{"formula": "hexagonal La2O3", "case": "N dopant on an O site neighboring a Si dopant on a La site, charge -2, at a 6-fold site of O, C1 but nearly Cs symmetry, local vibrational mode: the highest of 3, mainly a stretch of Si-N", "xc": "r2SCAN meta-GGA", "kinetic energy distribution (KED) fraction for the N atom in the defect": 0.72, "kinetic energy distribution (KED) fraction for the Si atom in the defect": 0.15, "fractional contribution to the mode's kinetic energy from the larger contributor of 2 oxygen atoms 1.76 Å from the defect's silicon": 0.04, "KE(O)/KE(mode) for O at 1.76 Å from defect Si (lower ratio of 2 such atoms)": 0.03, "inclination to the c axis of the motion of the nitrogen atom in the defect [degrees]": 58}
{"formula": "Ta(NH2)2I3 + NH3 → Ta(NH2)3I2 + HI protolysis transition state in the gas phase", "case": "reaction path with 2S+1 = 1", "xc": "ωB97X-D3(BJ)", "interatomic distance R(H-I) of the incipient bond [Å]": 1.75, "Mayer bond order (MBO) of the H–I bond being formed": 0.74}
{"formula": "1L-ZrSe2 on polar 1L-Al2Se3 (α-In2Se3 type)", "case": "1×1 on 1×1 unit cells, mismatch taken up by the polar layer, its dipole directed away from ZrSe2, which is on the side with sixfold coordination", "xc": "HSE06-D3(BJ) on r2SCAN+rVV10 geometries", "remark": "not checked against measurements", "electric potential of the vacuum above relative to the vacuum below [V]": -1.952}
{"formula": "AlSb (F-43m) at a substitutional Mg doping level of 5.4×10²⁰ cm⁻³ (Al-site dopant fraction x = 3.12%)", "case": "non-SOC calculation, ordered array of charge-neutral dopants, undoped r2SCAN+rVV10 cell parameters", "xc": "r2SCAN meta-GGA", "remark": "not checked against measurements", "Fermi velocity relative to that of the undoped band, corrected for supercell zone folding": 0.96, "spectral weight of the band crossing E_F after unfolding [%]": 91, "magnesium admixture in the band at the Fermi energy [%]": 0.6, "projected weight of the undoped band on the atom to be replaced, at the Fermi surface [%]": 0.4}
{"formula": "the gas-phase dissociative ionization e⁻ + SnMe3(OSiH3) → SnMe2(OSiH3) + CH3⁺ + 2 e⁻", "xc": "CCSD(T)//ωB97X-D3(BJ)", "remark": "not checked against measurements", "thermochemical reaction threshold ΔE(0 K) [eV]": 12.80}
{"formula": "bare SnO2(110) in the rutile structure", "case": "ordered monolayer of the alcohol C18H38O (R-OH → RO* + H*, R = octadecyl, H* on a surface anion)", "xc": "optB88-vdW on rev-vdW-DF2 geometries", "remark": "this kind of calculation missed its lab check; sensitive to the slab's thickness; at one density or more, protons moved, so the layer isn't quite the equation's product", "grafting density giving the lowest per-molecule energy (of 2.33, 3.11 and 4.66) [molecules/nm²]": 2.33}
{"formula": "amorphous indium-zinc oxide (2:1 In:Zn)", "case": "In atom (bonded to 6 O; 2.69 Å from the defect) at interstitial H (charge +1; as a hydroxyl; nearest metals In at 2.6 Å, In at 2.7 Å, In at 2.8 Å, In at 2.9 Å and In at 3.0 Å)", "xc": "r2SCAN meta-GGA", "remark": "such values missed their lab check, which had only other elements; a learned potential made the glass", "C_Q (e²qQ/h) of ¹¹⁵In [MHz]": 139, "η_Q": 0.89}
{"formula": "rutile TiO2", "sg": "P42/mnm", "case": "F on O's site next to F on O's site, charge 0, spin 1, about C2 symmetry, nucleus: Ti with 6 O at 2.00 to 2.03 Å, with the most spin, mean of 2 alike", "xc": "r2SCAN on HSE06 geometries", "spin density integrated over the atom's Voronoi cell [electrons]": 0.485}
{"formula": "wurtzite GaN", "case": "S dopant on a N site neighboring a N monovacancy, charge +1, C1 symmetry, local vibrational mode: the 2nd highest of 3, in a phonon gap", "xc": "r2SCAN meta-GGA", "kinetic energy distribution (KED) fraction for the S atom in the defect": 0.76, "kinetic energy distribution (KED) fraction for one gallium atom 2.25 Å from the defect's sulfur": 0.10, "kinetic energy distribution (KED) fraction for one gallium atom 2.28 Å from the defect's sulfur": 0.05, "kinetic energy distribution (KED) fraction for one gallium atom 2.26 Å from the defect's sulfur": 0.04, "inclination to the c axis of the motion of the sulfur atom in the defect [degrees]": 63}
{"formula": "amorphous indium gallium zinc oxide with an atomic ratio of In:Ga:Zn = 3:2:1", "case": "O atom (bonded to 2 In and 2 Zn; 2.66 Å from the defect) at an O vacancy holding two H (charge 0; as two H on metals; the missing O was bonded to 2 In, 1 Ga and 1 Zn; nearest metals Zn at 1.7 Å, Ga at 2.0 Å, In at 2.8 Å, In at 2.8 Å and In at 3.2 Å)", "xc": "HSE06 on r2SCAN geometries", "remark": "such values missed their lab check; a learned potential made the glass; includes a lasting rearrangement of the glass", "¹⁷O C_Q [MHz]": -2.39}
{"formula": "gas-phase ligand exchange Co(Me-amd)2 + AlH3 → CoH(Me-amd) + AlH2(Me-amd)", "case": "Me-amd: N,N'-dimethylacetamidinate", "xc": "r2SCAN-D4//ωB97X-D3(BJ)", "remark": "not checked against measurements", "Δ_rH(298 K) [kJ/mol]": -58.6}
{"formula": "amorphous In-Ga-Zn oxide (In:Ga:Zn = 4:2:3)", "case": "O atom (neighbours Ga at 1.83 Å (which has 4 O), Zn at 2.00 Å (4 O), In at 2.11 Å (5 O); 2.72 Å from the defect) at an O vacancy (charge 0; the missing O was bonded to 2 In and 2 Zn; nearest metals Zn at 1.8 Å, In at 1.9 Å, Zn at 2.1 Å, In at 2.4 Å and Ga at 3.4 Å)", "xc": "LAK on r2SCAN geometries", "remark": "such values missed their lab check; a learned potential made the glass", "¹⁷O C_Q [MHz]": 2.98, "η_Q": 0.33}